monoclinic HfO2 (P21/c), N on O's site next to interstitial H, on the O site with 4 Hf neighbours at a mean 2.20 Å, net spin 1 μB at charge -1 and 0 μB at charge -2, in a metastable form at charge -1 by DD-r2SCAN (remark: one charge is never the lowest (negative U); the pair isn't bound at some charges; the host also self-traps holes; such values missed their lab check) -> emission width at 0 K (hole capture at charge -2) 0.57 eV